With DFT (PBEsol), we obtain for titanium diffusion in the Ir lattice (remark: the same calculation in r2SCAN missed its lab check) an Arrhenius activation energy for diffusion, including any point-defect formation term of 4.80 eV. Calculations on the dication [Ce(C9H6NO)(H2O)6]²⁺ in water (square antiprismatic, doublet, ligand bound by 1 phenolic O and 1 ring N; ligand, in any protonation state: 8-hydroxyquinolinate) with B3LYP-D4/C-PCM with 12 explicit outer waters yield a mean Ce–O(phenolic) bond length of 2.402 angstrom, a mean cerium–ring nitrogen bond length of 2.675 angstrom, a d_avg(Ce–OH₂) of 2.614 angstrom, a number of solute–H···OH₂ hydrogen bonds to the outer waters of 11 and a number of HOH···solute hydrogen bonds from the outer waters of 8. Calculations on the Cr–In complex (Cr_i–In_Si) in diamond cubic Si (charge 0, spin 5/2, about C3v symmetry, nucleus: Si with 4 Si at 2.32 to 2.42 Å and 1 Cr at 2.50 Å, 2.5 Å from the atom with the most spin, mean of 3 alike) with hybrid DFT (HSE06) (remark: the isotropic part lacks core polarization) yield a ²⁹Si A-tensor principal component of least magnitude of 7.59 MHz, a ²⁹Si hyperfine parameter A_2 (principal values ordered by magnitude) of 8.81 MHz and a largest-magnitude principal value of the ²⁹Si hyperfine tensor of 10.0 MHz. With ωB97M-V//r²SCAN+rVV10, we obtain for the ligand transfer F* + CH3COOH → CH3COO* + HF, which hands CH3COO to a top Hf atom (originally bonded to 5 F and 3 O) on fluorinated monoclinic HfO2(-111), with 18.3 F per nm² (1.31 nm² cell) (remark: not checked against measurements; other bonds change too; the starting site has a lower form; the surface is metastable, as it has a lower form) an energy of the adsorbed products relative to the separated reactants, before desorption of -0.65 eV. With rev-vdW-DF2, we obtain for the elementary step Ru(acac)2(CO)2(ads) → Ru(acac)(CO)2(ads) + acac(ads) on B-precovered Ru(0001) (23.9 B/nm²) (1.59 nm² cell, acac: acetylacetonate) (remark: this method missed its lab check on clean surfaces' barriers; the surface itself rearranges; the search may have missed a lower arrangement of the layer; only an estimate, as no saddle converged; the clean surface's value is doubtful; it binds differently on the clean surface) a ΔE_a,app (covered − clean), with gas-phase reference states of 2.04 eV. Calculations on the gas-phase reaction Si(OMe)3(OAc) → Si(OMe)3 + OAc with CCSD(T)//PBE0-D3(BJ) (remark: not checked against measurements; the program warned about an electronic state) yield an enthalpy of bond dissociation at 298 K of 534.7 kJ/mol. With LAK on r²SCAN geometries, we obtain for an O atom (bonded to 3 Ga; to 3 Ga and 1 Zn without the defect; 2.64 Å from the defect) at interstitial H (charge +1; as a hydroxyl; nearest metals Ga at 2.3 Å, Ga at 2.5 Å, Zn at 2.6 Å, Ga at 2.6 Å and Zn at 3.1 Å) in a-Ga-Zn-O (cation ratio Ga:Zn = 5:1) (remark: such values missed their lab check; a learned potential made the glass) a nuclear quadrupole coupling constant C_Q of ¹⁷O of 3.49 MHz. Calculations on a gain peak (mostly the C-H stretch of CH3 bonded to Mo and Si) in the infrared difference spectrum (after less before, reacting groups only, field normal to the surface, 20 cm-1 line width) of the step SiHMe3 → SiMe3* + H* on bare Mo(110) (1.1 nm² cell) with r²SCAN+rVV10 (remark: such values missed their lab check in r2SCAN+rVV10; the product may have lower forms) yield a harmonic vibrational wavenumber ν̃ of 3024 cm^-1. With ωB97X-D3(BJ), we obtain for the reactant complex of the gas-phase ligand exchange Al(C2H5)2(CH3) + Al(CH3)3 → Al(C2H5)(CH3)2 + Al(C2H5)(CH3)2 (singlet) a Al-C distance (shorter bond that the reaction breaks) of 1.97 Å, a Al-C Mayer bond order (shorter bond that the reaction breaks) of 1.10, a Al-C distance (longer bond that the reaction breaks) of 2.13 Å, a Al-C Mayer bond order (longer bond that the reaction breaks) of 0.57, an Al-C distance, shorter of the reaction's new bonds of 2.12 angstrom and a Mayer BO of the shorter Al-C bond created by the reaction of 0.62. Calculations on the aqueous cleavage of the Si-N bond of Si(OH)3-NHSiH3 (a cluster model of silicon nitride) by water (2 further explicit waters, in pure water, associative path) with PBE0-D3(BJ)/SMD//B3LYP-D4 (remark: this method missed its lab check) yield a G_rel of the reactant complex (RC) at 25 °C, with the infinitely separated reactants set to zero of 10.1 kJ/mol, a relative Gibbs free energy of TS1 (Si-O bond forming and 2 H transfers, 25 °C, separated reactants set to zero) of 85.3 kJ/mol, a Gibbs free energy change for forming the intermediate adduct from the separated reactants at 25 °C of 26.4 kJ/mol, a ΔG of TS2 vs. separated reactants (Si–N cleavage, 25 °C) of 31.2 kJ/mol and a relative free energy of the product complex (PC) at 25 °C, with the sum of the isolated reactants set to zero of -22.2 kJ/mol. With HSE06-D3(BJ) on r²SCAN+rVV10 geometries, we obtain for one helium atom on suspended monolayer 1H-MoSe2 with a single top-side selenium vacancy (remark: r2SCAN+rVV10 missed its lab check on the few such cases measured) an energy of the upper-side physisorbed state relative to the separated gas and sheet, negative if bound of -0.036 eV. Calculations on the gas-phase ligand exchange Ir(CH2CHCHCH2)Cp + Al(CH3)3 → Ir(CH2CHCHCH2)(CH3) + Al(CH3)2Cp with PW6B95-D3(BJ)//ωB97X-D3(BJ) (remark: not checked against measurements) yield a H(TS) − ΣH(isolated starting reactants) at 298 K for step 1 of 2 on the singlet path of 72.4 kJ/mol. Calculations on the gas-phase silylation ReCl5 + SiHCl3 → Re(SiCl3)Cl4 + HCl with r²SCAN-D4//ωB97X-D3(BJ) (remark: not checked against measurements; strong spin-orbit coupling is left out; an atom bridges the metal and another atom in the product) yield a Δ_rH(298 K) of 57.3 kJ/mol. With PBEsol on r²SCAN geometries, we obtain for vacancy-mediated migration of Rh in cubic NiSi2 [Fm-3m, No. 225] (on Ni's site, paired with a vacancy of Ni) (remark: not checked against measurements; an upper bound; activation energies built on it missed their lab check) a 3D migration barrier of 3.80 eV and a highest transition-state energy among the impurity hops, referenced to the ground-state impurity–vacancy complex of 3.55 eV. Calculations on In2O3 (Ia-3) with Br on 1.04% of the O sites (4.8×10²⁰ cm⁻³) (periodic array of neutral dopants, at the undoped r2SCAN lattice, no spin-orbit coupling) with TASK on r²SCAN geometries (remark: the same calculation in HSE06 missed its lab check) yield a Fermi energy measured from the top of the valence band of 3.405 eV, a blue shift of the absorption edge of 0.749 eV, a conduction-electron optical mass m_opt of 0.345 m_0 and an unscreened free-carrier plasma energy of 1.38 eV. Calculations on AlH3(N(CH3)3) adsorbed on Al-terminated Al3Ti(110) precovered with 17.1 Al per nm² (1.4 nm² cell) with RPBE//rev-vdW-DF2 (remark: the same calculation in rev-vdW-DF2 missed its lab check on clean surfaces) yield an adsorbate binding energy (negative = attractive) of -0.16 eV and an adsorption energy difference from the bare surface (positive if weaker) of 0.47 eV.